r²SCAN predicts that Ni3O2(BO3) in Pbam, orthorhombic has a ρ_calc of 5.48 g/cc, an E_hull (compound itself excluded from the hull) of -28 meV/atom, a cohesive energy per atom of 5.40 eV/atom and a total density of states (TDOS) at EF of 0.13 per eV per atom.
r²SCAN predicts that zabuyelite (lithium carbonate) has a ρ_calc of 2.11 g/cc, an E_hull (compound itself excluded from the hull) of -231 meV/atom and a cohesive energy per atom of 5.22 eV/atom. When Li2CO3 (C2/c) is measured, the density is 2.111 g/cm³ (298 K).
r²SCAN predicts that LaOsGe3 in I4mm, tetragonal has a ρ_calc of 9.01 g/cc, an E_hull (compound itself excluded from the hull) of -61 meV/atom, a cohesive energy per atom of 5.30 eV/atom and a total density of states (TDOS) at EF of 0.38 per eV per atom.
r²SCAN gives ErCu3Ni4O12 in Im-3, cubic a ρ_calc of 7.16 g/cc, an E_hull (compound itself excluded from the hull) of -9 meV/atom and a total density of states (TDOS) at EF of 0.17 per eV per atom.
r²SCAN gives potassium ditellurite in P21/c, monoclinic a ρ_calc of 4.24 g/cc, an E_hull (compound itself excluded from the hull) of -20 meV/atom and a cohesive energy per atom of 3.76 eV/atom.
r²SCAN predicts that ZnAlSbTe in Pmn21 has a ρ_calc of 4.89 g/cc, an E_hull (compound itself excluded from the hull) of 9 meV/atom and a cohesive energy per atom of 2.88 eV/atom.
r²SCAN predicts that SrRh3Sb2 in C2/m has a ρ_calc of 8.77 g/cc, an E_hull (compound itself excluded from the hull) of -3 meV/atom, a cohesive energy per atom of 4.54 eV/atom and a total density of states (TDOS) at EF of 0.50 per eV per atom.
r²SCAN predicts that Sc3OsC4 in Immm, orthorhombic has a ρ_calc of 6.72 g/cc, an E_hull (compound itself excluded from the hull) of 2 meV/atom, a cohesive energy per atom of 6.88 eV/atom and a total density of states (TDOS) at EF of 0.28 per eV per atom.
r²SCAN predicts that Sr4Mo3O10 in I4/mmm, tetragonal has a ρ_calc of 5.87 g/cc, an E_hull (compound itself excluded from the hull) of -1 meV/atom, a cohesive energy per atom of 5.77 eV/atom and a total density of states (TDOS) at EF of 0.17 per eV per atom.
r2SCAN+D4 predicts that Ge2Te3 in C2/m, monoclinic has a ρ_calc of 4.84 g/cc and an E_hull (compound itself excluded from the hull) of 41 meV/atom.
r2SCAN+rVV10 predicts that CdAlSbSe in R3m, rhombohedral has a ρ_calc of 4.93 g/cc, an E_hull (compound itself excluded from the hull) of -15 meV/atom and a cohesive energy per atom of 3.16 eV/atom.
r2SCAN+U+rVV10 predicts that Ca2TaMoO6 in P21/c, monoclinic has a ρ_calc of 6.19 g/cc and an E_hull (compound itself excluded from the hull) of -36 meV/atom.
r²SCAN gives ScIrGe in Pnma, orthorhombic a ρ_calc of 10.30 g/cc, an E_hull (compound itself excluded from the hull) of -68 meV/atom, a cohesive energy per atom of 6.03 eV/atom and a total density of states (TDOS) at EF of 0.24 per eV per atom.
r²SCAN predicts that HfRh6Al5 in Cmmm, orthorhombic has a ρ_calc of 9.23 g/cc, an E_hull (compound itself excluded from the hull) of 23 meV/atom, a cohesive energy per atom of 5.87 eV/atom and a total density of states (TDOS) at EF of 0.30 per eV per atom.
r²SCAN gives SnGeO4 in Cmmm, orthorhombic a ρ_calc of 6.62 g/cc, an E_hull (compound itself excluded from the hull) of 51 meV/atom and a cohesive energy per atom of 4.88 eV/atom.
r²SCAN predicts that GaMoO2 in P2/c, monoclinic has a ρ_calc of 7.13 g/cc, an E_hull (compound itself excluded from the hull) of 270 meV/atom, a cohesive energy per atom of 4.98 eV/atom and a total density of states (TDOS) at EF of 0.19 per eV per atom.
r2SCAN+U gives Cu23MgO24 in P-1, triclinic a ρ_calc of 6.23 g/cc and an E_hull (compound itself excluded from the hull) of 18 meV/atom.
r2SCAN+rVV10 predicts that LiAgGa2Te4 in I-4, tetragonal has a ρ_calc of 5.34 g/cc, an E_hull (compound itself excluded from the hull) of 0 meV/atom and a cohesive energy per atom of 3.12 eV/atom.
optB86b-vdW predicts that ScAsTe in Pnma, orthorhombic has a ρ_calc of 6.19 g/cc and an E_hull (compound itself excluded from the hull) of -23 meV/atom.
r²SCAN gives Y2(CN2)3 in R-3c a ρ_calc of 2.77 g/cc, an E_hull (compound itself excluded from the hull) of 7 meV/atom and a cohesive energy per atom of 6.37 eV/atom.
r²SCAN gives Ca3N2 in Ia-3 a ρ_calc of 2.66 g/cc, an E_hull (compound itself excluded from the hull) of -63 meV/atom and a cohesive energy per atom of 4.12 eV/atom. Experiment gives it a density of 2.67 g/cm³ (α, X-ray).
GGA-PBEsol predicts that Ta5N6 in P63/mcm, hexagonal has a ρ_calc of 13.73 g/cc, an E_hull (compound itself excluded from the hull) of -18 meV/atom and a total density of states (TDOS) at EF of 0.36 per eV per atom.
r2SCAN+rVV10 gives CuCd2InS4 in I-42m, tetragonal a ρ_calc of 4.82 g/cc, an E_hull (compound itself excluded from the hull) of 10 meV/atom and a cohesive energy per atom of 3.42 eV/atom.
r²SCAN predicts that Fe3GaAl2 in Pmmm, orthorhombic has a ρ_calc of 6.38 g/cc, an E_hull (compound itself excluded from the hull) of 47 meV/atom, a cohesive energy per atom of 4.17 eV/atom and a total density of states (TDOS) at EF of 0.22 per eV per atom.